At the PBEsol level, the (101) twin boundary of MnP-structure NiSi doped with N on an interstitial site (solute concentration at the boundary of 1 atom/1.01 nm²) (remark: not checked against measurements) shows an energy of the solute at its most stable segregation site minus that at an interstitial site in bulk NiSi of -1.54 eV.
According to r2SCAN, a Ge-for-Si substitution next to Si on the C site in 4H-SiC (Si_h–C_k site pair, total magnetization 1 μ_B (q = +1) and 0 μ_B (q = 0)) (remark: the same atoms are lower as another defect) has a ΔQ (+1/0) of 0.63 amu^½ Å and a largest shift in atomic position between the relaxed +1 and 0 charge states of 0.04 Å.
According to r2SCAN ΔSCF on r2SCAN+rVV10 geometries, an Al atom (bonded to 3 C, and to As of the surface) of intact adsorbed AlEt3 on clean GaAs(110) slab (adsorption density 0.74 nm⁻²) (remark: its lab check passed, but had no case like this; partly dissociated, with a bond stretched by over 18%; its calibration, in a metal, may not carry over) has an Al 2p3/2 binding energy (referenced to the vacuum level of the adsorbate-free surface, calibrated to one measured line) of 78.11 eV.
At the HSE06 band edges on the r2SCAN+rVV10 line-up level, a shorted capacitor of polar (Pca21) Hf0.5Zr0.5O2 (001) on Ti-ended TiN(111) and under Pd(111) (8 cation planes thick, ordered alloy, rock-salt TiN and fcc Pd strained to fit the film, abrupt single-domain model, polarization counted from cubic fluorite, polarized toward the top interface) (remark: this method missed its lab check; the top electrode is strained by up to 5.4%) shows an electron barrier height for polarization directed away from the interface of 1.65 eV, an n-type Schottky barrier with polarisation pointing towards the interface of 3.84 eV, a hole Schottky barrier height with polarization pointing away from the interface of 4.20 eV and a hole Schottky barrier height with polarization pointing toward the interface of 2.01 eV.
According to RPBE + harmonic transition-state theory on rescaled rev-vdW-DF2 geometries and vibrations, migration of the H atom deeper into Ru at its (10-10) surface (surface-to-subsurface absorption (depth ≤2.15 Å) of the weakest-bound H from a 10.1 nm⁻² layer (7 per cell), most stable site to most stable site, other adatoms kept on the surface, no tunneling correction) (remark: not checked against measurements) has a base-10 logarithm of the rate constant in s⁻¹ at 200 °C of 2.2, a base-10 logarithm of the rate constant in s⁻¹ at 300 °C of 4.1 and a base-10 logarithm of the rate constant in s⁻¹ at 400 °C of 5.4.
At the r2SCAN+rVV10 level, the Pt(111)/Pca2_1-Hf0.5Zr0.5O2(111)/Pt(111) junction in short circuit (6 cation planes thick, ordered alloy, fcc Pt strained to fit the film, abrupt single-domain model, polarization counted from cubic fluorite, with 1/2 O removed and 1/2 N added for each outermost cation at its top interface) (remark: not checked against measurements; an electrode reconstructed; such voltages were far off in lab checks, mostly with the wrong sign) shows a Vbi at D = 0 (top electron barrier minus bottom) of -0.22 V.
According to r2SCAN + harmonic transition-state theory, an added oxygen atom in amorphous Ti60Ni40 (neglecting quantum-mechanical tunneling, mean for the set of cells) (remark: not checked against measurements; for H in metallic glasses such barriers are mostly above the measured ones; a learned potential made the glass; may be off by several orders of magnitude) has a common logarithm of the diffusion coefficient D (m² s⁻¹) at 25 °C of -44.4, a common logarithm of the diffusion coefficient D (m² s⁻¹) at 100 °C of -36.8 and a common logarithm of the diffusion coefficient D (m² s⁻¹) at 400 °C of -23.3.
According to rev-vdW-DF2//r2SCAN+rVV10, Hf(NEtMe)4 adsorbed on hydroxylated rutile SnO2(110), with 4.7 terminal OH and 4.7 bridging OH per nm² (coverage 0.58 × 10¹⁴ cm⁻², molecular state) (remark: not checked against measurements; the gap nearly closes, so it's sensitive to the cell and method; depends on the slab's thickness; at best metastable, as a reacted form is lower in r2SCAN+rVV10) has an adsorption energy (negative if bound) of -1.33 eV.